Simulation summary

* thermal atomic layer deposition of platinum on Pt(111) with platinum acetylacetonate (Pt(acac)2) followed by CH₃CH₂I and then H₂, doses: 10 Pa for 2 s then 100 Pa for 10 s then 100 Pa for 10 s, with 5 s purges, acac: acetylacetonate: a mean-field microkinetic model on r2SCAN+rVV10//rev-vdW-DF2 (worse than guessing on published processes) (remark: this model missed its lab check; the model has no sink for the precursor's carbon, so any that stays limits growth; no growth of Pt; that may be false, as this functional puts deposition too far uphill) net Pt growth per cycle (100 °C) 0.079 atoms/nm²